DFT results

compound, space group, system, method, remark, surface formation energy [J/m^2]
Ti₂MoAl, "P4/mmm, no. 123", "(110) surface plane, 6.8-Å-thick slab", r²SCAN+SOC, -, 2.26
PdPt₂Sb₂, "R3̄m, no. 166", "(112̄0) surface plane, 8.0-Å-thick slab", DFT-PBEsol, -, 1.31
Ta2AlO6, P42/mnm, "(100) surface, 4.6 Å film", MACE-MPA-0 (machine-learned potential), -, 1.06
InAl₃P₂As₂, "R3m, no. 160", "(112̄0) surface plane, 8.0-Å-thick slab", r²SCAN+SOC, doubtful: it includes the strain energy of another functional's geometry, 0.82
ordered Ge₂.₅Si₁.₅C, "Imm2, no. 44", "(010) surface plane, 3.6-Å-thick slab", DFT-r2SCAN, -, 0.86
Hf4ZrC5, I4/m, "(110) surface, 5.2 Å film", DFT-PBEsol, -, 3.15
Ti₄Ir₂Co, "R3̄m, no. 166", "(0001) surface plane, 13.8-Å-thick slab", DFT-PBEsol, -, 1.57
ordered AlP₀.₈Sb₀.₂, "I4̄, no. 82", "(100) surface plane, 8.8-Å-thick slab", r²SCAN+rVV10, doubtful: it includes the strain energy of another functional's geometry, 1.77